When a N-site vacancy complexed with Sc at the Ga position (V_N–Sc_Ga) in GaN (charge -1, spin 1, about Cs symmetry, nucleus: Ga with 4 N at 1.94 to 1.95 Å, 5.08 Å from the atom with the most spin) is calculated with r2SCAN on HSE06 geometries (remark: the ground state is unsure; the isotropic part lacks core polarization; in a test radical the isotropic part was over 25% off the all-electron value), the isotropic hf interaction constant a of ⁶⁹Ga is 44.2 MHz and the dipolar hyperfine coupling T(⁶⁹Ga) (A∥ = A_iso + 2T) is 2.61 MHz.
We ran DD-PBE0 on HSE06 geometries on F on O's site next to Zn on Ga's site in beta-Ga2O3 (space group C2/m) (charge +1, spin 1/2, on the Ga site with 4 O at a mean 1.84 Å and the O site with 3 Ga at a mean 1.91 Å, about C1 symmetry, nucleus: Ga with 4 O at 1.82 to 1.88 Å, 3.21 Å from the atom with the most spin) (remark: the isotropic part lacks core polarization) and found that its isotropic hf interaction constant a of ⁶⁹Ga is -29.2 MHz and its dipolar hyperfine coupling T(⁶⁹Ga) (A∥ = A_iso + 2T) is 0.59 MHz.